DFT results

Calculations on Sr6C32F7 (space group R3) with r2SCAN yield a net magnetic moment of 0.00 μB per atom.
With r2SCAN, we obtain for CsNb14V9Mo2Cr12Si6Te2 (space group P-6m2) a net magnetic moment of 0.00 μB per atom.
With r2SCAN, we obtain for NaBiSiO5 (space group C2/c) a net magnetic moment of 0.00 μB per atom.
Calculations on CoMn3MoN5 (space group Cmc21) with r2SCAN yield a net magnetic moment of 0.00 μB per atom.